Computed values

* K2TlSbI6 [R3, #146]: r2SCAN+rVV10 mean Bader charge (K) 0.84 e, mean Bader charge (Tl) 0.59 e, mean Bader charge (Sb) 1.07 e, mean Bader charge (I) -0.56 e
* NaAgPuBr5 [C2/c, #15]: r2SCAN+U electrons per atom (filled shells, Ag 4d) 9.9, band centre from the valence band top (filled shells, Ag 4d) -2.07 eV, electrons per atom (filled shells, Pu 6d) 1.8, electrons per atom (filled shells, Pu 5f) 5.3, band centre from the valence band top (filled shells, Pu 5f) -0.65 eV, electrons per atom (filled shells, Br 4p) 5.4
* ZrTaNb3 [Cmcm]: r²SCAN colour CIELAB (L*) 75, colour CIELAB (a*) 6, colour CIELAB (b*) -2, colour CIELAB (C*) 7
* SrCo2P4 [I4/mmm, #139]: r²SCAN absorption of a small sphere in water (400 to 700 nm) 15 μm²/μm³, absorption of a small sphere in water (700 to 1350 nm) 9.4 μm²/μm³